formula; case; functional; HOMO energy relative to the vacuum level on the atom's side [eV]; bottom empty electronic level, measured from the vacuum level on the side where the atom sits [eV]
one Mn atom on free-standing intact monolayer h-BN under 6% biaxial tension; adsorption site, 72-atom periodic sheet; HSE06+rVV10 on r2SCAN+rVV10 geometries; -4.61; -1.56